Calculated properties

When rhombohedral LiKCsSb in R3m is calculated with DFT (r2SCAN), the formation energy is -0.55 eV atom⁻¹.
We ran DFT-PBEsol on orthorhombic Zn<sub>4</sub>PbTe<sub>5</sub> in Imm2 and found that its minimum optical phonon frequency ω<sub>min</sub> at the Γ point (imaginary modes negative) is 16.77 cm⁻¹, its average high-frequency dielectric constant is 9.919 and its polarization-averaged long-wavelength refractive index is 3.149.